Computed values

Within HSE06+rVV10 on r²SCAN+rVV10 geometries, one Nb atom on free-standing pristine monolayer 1H-WS2 (remark: not checked against measurements; a trap on the path costs more to leave; assumes that the spin changes freely) is found to have a through-plane migration barrier across the sheet from the landing site of 2.56 eV. one Zn atom on free-standing monolayer 1H-WS2 with a vacancy of one W and all its six S neighbours was studied in r²SCAN+rVV10 (remark: not checked against measurements; the empty opening is metastable; the atom falls into the opening, which then holds it; leaving the opening costs more), where its through-plane migration barrier across the sheet from the landing site equals 0.00 eV. Within RPBE on r²SCAN+rVV10 geometries, one Pd atom on free-standing monolayer 1T-HfS2 with two S vacancies, one in each face and as close as they can be (remark: not checked against measurements; leaving the opening costs more) is found to have a through-plane migration barrier across the sheet from the landing site of 1.55 eV. Cd adatom on a free-standing graphene monolayer with one missing C atom was studied in r²SCAN+rVV10 (remark: not checked against measurements), where its through-plane migration barrier across the sheet from the landing site equals 4.11 eV.